Computed values

1. gas-phase dissociative ionization e⁻ + PMe2(OiPr) → PMe2 + OiPr⁺ (rearranged) + 2 e⁻: PBE0-D3(BJ)//ωB97X-D3(BJ) (remark: not checked against measurements) thermochemical threshold energy at 0 K 9.11 eV
2. thermal ALD of Ni on Ni(111) from Ni(dmap)2, then CH3OH, doses: 10 Pa for 2 s then 100 Pa for 10 s, with 5 s purges, dmap: 1-dimethylamino-2-propoxide: a mean-field microkinetic model on optB88-vdW//rev-vdW-DF2 (worse than guessing on published processes) (remark: this model missed its lab check; the model has no sink for the precursor's carbon, so any that stays limits growth; no growth of Ni, with solid C favoured; that may be false, as this functional puts deposition too far uphill; the precursor alone deposits more if its residues can form a compound; a gap in growth may be false, as a full layer can jam in the model) net Ni growth per cycle (200 °C) 0.0065 atoms/nm²